Simulation summary

According to r²SCAN+rVV10 with HSE06 band edges, a trigonal SrZn2As2(0001)/orthorhombic Cu2ZnSiS4(010) stack has a valence-band edge of SrZn2As2 above that of Cu2ZnSiS4 of 1.17 eV and a conduction-band edge of SrZn2As2 above that of Cu2ZnSiS4 of -0.44 eV.
At the r²SCAN+rVV10 with HSE06 band edges level, an orthorhombic Ca3SiO(100)/rhombohedral TlSbTe2(10-14) stack shows a valence-band edge of Ca3SiO above that of TlSbTe2 of 0.61 eV.
According to r²SCAN+rVV10 with HSE06 band edges, a cubic K2Se(111)/rhombohedral RhF3(01-12) stack has a valence-band edge of K2Se above that of RhF3 of 0.87 eV and a conduction-band edge of K2Se above that of RhF3 of 0.63 eV.
According to r²SCAN+rVV10 with HSE06 band edges, a tetragonal Ca4Sb2O(001)/hexagonal GaN(10-10) stack has a valence-band edge of Ca4Sb2O above that of GaN of 1.87 eV and a conduction-band edge of Ca4Sb2O above that of GaN of 0.04 eV.
According to r²SCAN+rVV10 with HSE06 band edges, a trigonal HfS2(0001)/monoclinic In2Si2O7(010) stack has a valence-band edge of HfS2 above that of In2Si2O7 of 0.28 eV and a conduction-band edge of HfS2 above that of In2Si2O7 of -2.65 eV.
At the r²SCAN+rVV10 with HSE06 band edges level, a tetragonal SrO2(001)/monoclinic Rb2PaF7(20-1) stack shows a valence-band edge of SrO2 above that of Rb2PaF7 of 3.59 eV and a conduction-band edge of SrO2 above that of Rb2PaF7 of 2.37 eV.
According to r²SCAN+rVV10 with HSE06 band edges, Pnma NdScO3(101) on P4/nmm BaZrN2(001) (remark: 4f levels left out) has a valence-band edge of NdScO3 above that of BaZrN2 of -2.03 eV and a conduction-band edge of NdScO3 above that of BaZrN2 of 2.11 eV.
According to r²SCAN+rVV10 with HSE06 band edges, a monoclinic PbTi3O7(100)/cubic GaSb(110) stack has a valence-band edge of PbTi3O7 above that of GaSb of -2.26 eV and a conduction-band edge of PbTi3O7 above that of GaSb of 0.41 eV.